Simulation summary

Pt1 Se1 Y2 in Cmcm, No. 63; optB86b-vdW; magnetic moment per atom: 0.00 Bohr magnetons per atom
Ag2 S4 Si1 Zn1 in Pc, No. 7; r2SCANh; magnetic moment per atom: 0.00 Bohr magnetons per atom
β1-Ni3Si, neutral Ni vacancy defect (Vac_Ni); DFT (r2SCAN); M_tot(with vacancy) − M_tot(pristine): 0.00 μB
Ba7 Cu24 O32 Zn1 in P1, No. 1; r2SCAN+U; max. atomic moment: 0.63 μB; saturation magnetic polarisation J_s: 0.00 T; energy of the lowest non-ferromagnetic order relative to the ferromagnetic state: -123 meV per magnetic atom
(11-1) arsenopyrite-type FeAsTe surface, no spin; r2SCAN+rVV10; surface energy per unit area: 1.38 J/m^2
Nb2 Si1 in I4/mcm, No. 140; r2SCAN+rVV10; bulk modulus B_0: 204 GPa
(0001) Ta2GaC MAX phase surface in P6_3/mmc, No. 194; DFT (r2SCAN) (remark: on the Ta side of (0001), with the saddle 0.24 eV below the gas); r2SCAN E_act for surface dissociation of NH3 (gas-phase initial state): 0.00 eV
Ag2 Ca1 Zn3 in P6/mmm, No. 191; DFT (r2SCAN); crystal density: 6.79 g/cm^3; decomposition energy (negative if stable): -1 meV per atom; E_coh per atom: 2.28 eV atom⁻¹; electronic density of states at the Fermi level N(E_F): 0.39 per eV per atom
Li1 Pd2 Tl1 in I4/mmm, No. 139; DFT (r2SCAN); volume: 16.2 Å3/atom
ordered In0.25Ga0.75N in Cm, No. 8, substitutional Pd on the Ga site (Pd_Ga); r2SCAN, against HSE06's band edges; donor level below the CBM: 1.23 eV; acceptor level above the VBM: 1.65 eV; depth of the defect's deepest level from the nearer band edge: 0.95 eV
Cu2 Si2 U1 in I4/mmm, No. 139; DFT (r2SCAN); E_form: -0.43 eV atom⁻¹
Dy4 S4 Te3 in C2/m, No. 12; DFT (r2SCAN); modulus of elasticity in shear: 27 GPa; elastic modulus (E): 70 GPa
Ce3 Li1 S6 in Cmc2_1, No. 36; r2SCAN+rVV10; E_form: -2.05 eV atom⁻¹
Sc in Fm-3m; r2SCAN+rVV10; max. atomic moment: 0.63 μB; saturation magnetic polarisation J_s: 0.42 T; modulus of the electron spin polarization P(E_F): 41 %; energy of the lowest non-ferromagnetic order relative to the ferromagnetic state: 7.2 meV per magnetic atom
Rh3 Ti1 in Pm-3m, No. 221; DFT (r2SCAN); crystal density: 10.62 g/cm^3; decomposition energy (negative if stable): -58 meV per atom; E_coh per atom: 5.92 eV atom⁻¹; electronic density of states at the Fermi level N(E_F): 0.83 per eV per atom; vs measured: density = 10.51 g/cm³
NaCl-type ThN; DFT (r2SCAN); crystal density: 11.83 g/cm^3; decomposition energy (negative if stable): -94 meV per atom; E_coh per atom: 7.09 eV atom⁻¹; electronic density of states at the Fermi level N(E_F): 0.51 per eV per atom; vs measured: density = 11.9 g/cm³, cohesive energy = 1426 kJ/mol (heats of formation)
Sm1 Te2 Tl1 in R-3m, No. 166; hybrid DFT (HSE06) (remark: 4f levels left out); theoretical E_gap: 0.92 eV
(131) B2 Pd13 surface in P-1, No. 2; RPBE; surface energy per unit area: 1.22 J/m^2
La1 Mg1 O6 Sr1 Ta1 in P2_1, No. 4; DFT (r2SCAN); E_form: -3.41 eV atom⁻¹
(010) Mo1 Nb1 Ti1 surface in Fmm2, No. 42; r2SCAN+rVV10; surface energy per unit area: 2.60 J/m^2
Al2 Ga4 O9 in C2/m, No. 12; G0W0@r2SCAN (with r2SCAN's spin-orbit coupling added); theoretical min. direct gap (G0W0, incl. SOC): 5.81 eV; theoretical minimum direct gap minus fundamental gap from G0W0 with spin-orbit coupling: 0.06 eV
ordered Zr0.5Ti0.5Se2 in P2/m, No. 10; optB86b-vdW; crystal density: 5.41 g/cm^3; decomposition energy (negative if stable): 19 meV per atom; electronic density of states at the Fermi level N(E_F): 0.19 per eV per atom
ordered Hf0.875Ti0.125O2 in P2, No. 3; DFT (r2SCAN); crystal density: 8.98 g/cm^3; decomposition energy (negative if stable): 30 meV per atom; E_coh per atom: 7.66 eV atom⁻¹
Au1 Er1 Sr1 Te3 in Cmcm, No. 63; r2SCAN+rVV10; volume: 29.7 Å3/atom